hexagonal Zr4InN3 (space group No. 194), P incorporated on the N sublattice (P_N) (site 2 of 2), 1 in 18
functional: HSE06
near-Fermi-level density of states (DOS, window half-width ≈ 0.4 eV): 0.227 states/eV per atom

(001)-oriented monoclinic VB3 surface (space group No. 12), 16.5 Å film
functional: PBEsol
WF: 4.45 eV

monoclinic Sn4AsSeS2 (space group No. 10), neutral As antisite on the Se site (As_Se), 32-atom cell
functional: OFR2
near-Fermi-level density of states (DOS, window half-width ≈ 0.4 eV): 0.371 states/eV per atom

tetragonal Hf4InGa (space group No. 124), neutral native In interstitial (In_i), 24-atom cell
functional: r2SCAN
near-Fermi-level density of states (DOS, window half-width ≈ 0.4 eV): 0.710 states/eV per atom